First-principles data

formula	symmetry	case	theory	remark	result
Al8SbAs7	F-43m	Ti on Al's site, an ordered alloy, on the 16e site with 4 As neighbours at a mean 2.48 Å	DD-RSH-CAM	this method missed its lab check on levels	0–0 transition energy for hole capture starting from charge state -1 1.31 eV; Franck–Condon shift for hole capture at charge -1 0.15 eV; average phonon energy for hole capture in charge state -1 37 meV; lower bound on the Huang–Rhys factor S for hole capture in charge state -1 4.1; ΔE_b (classical, nonradiative hole capture, q = -1) 2.20 eV; emission peak energy for radiative hole capture in charge state -1 1.15 eV
H-terminated Si(100)-(2×1) (one H per dimer atom)	-	Cl atom (bonded to Ta; Cl-Ta 2.25 Å) of intact adsorbed TaCl5, coverage 0.85 × 10¹⁴ cm⁻²	HSE06 ΔSCF on r2SCAN+rVV10 geometries	not checked against measurements	ΔBE Cl 2p3/2 vs. gaseous TaCl₅ reference averaged over 5 Cl atoms bonded to Ta -1.38 eV
COOH on Ir(211) with 1.6 preadsorbed MeCp ligands per nm²	-	cell cross-section 1.82 nm^2	RPBE//rev-vdW-DF2	the same calculation in rev-vdW-DF2 missed its lab check on clean surfaces	formation energy E_f with respect to gaseous H₂O, CH₄ and H₂ 1.41 eV
Cl transfer from adsorbed NiCl₂ to the Ni/Si-terminated NiSi(010) surface (unit cell with b < a < c) to give NiCl* and Cl*	-	-	optB88-vdW//rev-vdW-DF2	the same calculation in rev-vdW-DF2 missed its lab check; the saddle has no imaginary mode on a rigid slab; it probably has a faster way to split; the top lies below the separated reactants or products	forward activation barrier from the adsorbed reactant -0.01 eV; energy of the activated complex relative to the reactant in the gas phase -3.72 eV
a-In–Ga–Zn–O with cation ratio In:Ga:Zn = 4:1:1	-	In atom (neighbours O at 2.02, 2.03, 2.03 and 2.14 Å; nearest metal In at 3.35 Å; 3.93 Å from the defect) at an O vacancy holding one H (charge 0; as H on metal; the missing O was bonded to 3 In; nearest metals Ga at 2.0 Å, In at 2.3 Å, In at 2.3 Å, In at 2.6 Å and In at 3.7 Å)	HSE06 on r2SCAN geometries	a learned potential made the glass; the structure isn't a minimum in HSE06; it may ionize in a larger cell; this form is never the stable one in HSE06	l = 0 component of the spin population in the atom's PAW augmentation sphere 0.003 electrons; on-site p spin magnetisation within the PAW radius 0.004 electrons; d component of the site-projected spin magnetisation (PAW sphere) 0.001 electrons
amorphous InGaZnO4 of low density (5.53 g/cm³)	-	In atom (bonded to 5 O; 3.00 Å from the defect) at interstitial H (charge +1; as a hydroxyl; nearest metals In at 2.7 Å, In at 2.8 Å, In at 3.0 Å, Ga at 3.2 Å and Ga at 3.3 Å)	r²SCAN	such values missed their lab check, which had only other elements; a learned potential made the glass; includes a lasting rearrangement of the glass	¹¹⁵In quadrupole coupling C_Q (eQV_zz/h) 272 MHz; electric field gradient asymmetry parameter 0.27
bare α-Al2O3(0001)	-	surface O atom (bonded to 3 Al, and to Si of the adsorbate; level with the adsorbate-free surface's top heavy atom; one of 3 alike) beside reacted SiCl2 (split into Si (on O) and 2 × Cl (on Al)), coverage 0.73 per nm²	HSE06 ΔSCF on r2SCAN+rVV10 geometries	its lab check passed, but had no case like this; other products may be lower	O 1s BE (vs. E_vac of the adsorbate-free surface, one-point calibration to experiment) 536.22 eV; O 1s binding energy shift relative to the substrate peak 0.99 eV
vacant As site close to the coherent, pseudomorphic In₀.₅Ga₀.₅As/InP(001) interface	-	9.6 Å into In₀.₅Ga₀.₅As from interface 2, local environment 2 Ga + 2 In	HSE	one site in one model; one charge is only metastable; this method missed its lab check	ε(+3/+1) − E_VBM, In₀.₅Ga₀.₅As -0.26 eV; E_C − E_t (+3/+1, In₀.₅Ga₀.₅As) 0.78 eV; ε(+3/+1) − E_VBM, InP 0.20 eV; E_C − E_t (+3/+1, InP) 1.12 eV; ε(+2/+1) − E_VBM, In₀.₅Ga₀.₅As -0.55 eV; E_C − E_t (+2/+1, In₀.₅Ga₀.₅As) 1.07 eV
Al3Ta	I4/mmm	interstitial Ta, Ta-Al dumbbell on Al's site, oriented about ⟨001⟩, D022 structure	r2SCAN + dilute-defect thermodynamics with r2SCAN vibrations	not checked against measurements	log10 of the equilibrium defect concentration per lattice site at 400 °C in the stoichiometric crystal -51.2; log₁₀ of the thermal-equilibrium defect concentration per lattice site at 400 °C for an 0.2 at.% Al excess -58.6; log₁₀ of the thermal-equilibrium defect concentration per lattice site at 400 °C for an 0.2 at.% Ta excess -45.6
parallel bilayer of GaSe-type InS in AbbA BccB stacking	-	site letters run upward through the stack, cations lowercase and anions uppercase	rev-vdW-DF2 with spin-orbit coupling	not checked against measurements	valence band edge E_v relative to the upper vacuum level (at fractional position 0.19 along the line from Γ to K) -6.297 eV; share of the VBM partial charge density in layer 1 from the bottom 52 %; share of the VBM partial charge density in layer 2 from the bottom 48 %; conduction band edge at Γ with respect to the vacuum level above the slab -5.012 eV; fraction of the CBM probability density in layer 1 from the bottom 48 %; fraction of the CBM probability density in layer 2 from the bottom 52 %
structurally distorted (100)-oriented cubic TaN with a bare surface	-	Ga atom (bonded to 3 C, and to N of the surface) of intact adsorbed GaEt3, coverage 0.65 × 10¹⁴ cm⁻²	PBEsol ΔSCF on r2SCAN+rVV10 geometries	not checked against measurements; the thin slab distorts; the surface is metastable, as it has a lower form; the slab is probably too thin, so it may be 0.4 eV off	ΔBE(Ga 2p3/2) + Φ(adsorbate-free surface), relative to Ga coordinated to 3 C in gaseous GaEt3 -2.28 eV
regular Ge–Ge pair bond in the near-interface region of GeO₂ on Ge(001)	-	1.1 Å deep in Ge, measured from interface 1	HSE	one site in one model; shallow levels aren't counted	stable charge state throughout the Ge band gap 0.00 e